DFT results

HSE run on α-Al2O3, Si atom occupying an Al lattice site complexed with a La atom occupying an Al lattice site, charge 0, spin 1/2, about C1 symmetry, nucleus: O with 3 Al at 1.81 to 2.01 Å, 2.35 Å from the atom with the most spin (remark: this charge is never the stable one) finished: integrated p spin density inside the atomic PAW sphere = 0.058 electrons
HSE run on m-HfO2, Ta atom occupying a Hf lattice site complexed with a Ca atom occupying a Hf lattice site, charge 0, spin 1/2, about C1 symmetry, nucleus: O with 1 O at 2.12 Å and 4 Hf at 2.21 to 2.36 Å, 2.12 Å from the atom with the most spin (remark: this charge is never the stable one) finished: integrated p spin density inside the atomic PAW sphere = 0.314 electrons